{"compound": "initially bare Al(111), then modified (added F: 14.5 per nm²)", "system": "recoil ejection of AlF from the surface, kick along the outward normal to the group AlF as a whole, which has 1 Al-Al and 4 Al-F bonds to the surface and whose Al lies 1.46 Å below the highest atom, 0.83 nm² cell at 0 K", "method": "r2SCAN meta-GGA", "average Bader charge on the bonded F neighbours prior to recoil [e]": -0.89}
{"compound": "monoclinic ZrO₂(1̄11) after fluorination to a coverage of 18.0 F/nm²", "system": "recoil ejection of ZrF from the surface, outward-normal kick to the whole ZrF group incl. shared ligands, 3 Zr-O, 3 Zr-F and 1 F-Zr bonds to the surface, Zr 2.30 Å below the highest atom, 1.33 nm² cell, 0 K", "method": "r2SCAN meta-GGA", "average Bader charge on the bonded F neighbours prior to recoil [e]": -0.78, "average Bader charge on the bonded O neighbours prior to recoil [e]": -1.29, "average Bader charge on the bonded Zr neighbours prior to recoil [e]": 2.77}